Computed values

| Crystal | System | Method | Remark | log10 of the equilibrium fractional coverage of the molecular (non-dissociated) precursor state at 250 °C, ignoring its reactions |
|---|---|---|---|---|
| amorphous SiO2 with 4.1 OH per nm² | Mo(CO)6 adsorbed on a full inhibitor layer of pivalic acid (bound by tBuCOOH + OH* → C5H9O2* + H2O; 2.8 per nm²), less one molecule per cell,, 1.45 nm² cell, gas at 10 Pa | transition-state theory on HSE06-D3(BJ)//r2SCAN+rVV10 | not checked against measurements; one patch of a glass that a learned potential made; the slab has a lower form; with estimated vibrations | -6.2 |